Computed values

| formula | space group | theory | elastic-constant Debye temperature T_D [K] |
|---|---|---|---|
| Ga2Si2S7 | C2/m | r2SCAN | 326.1 |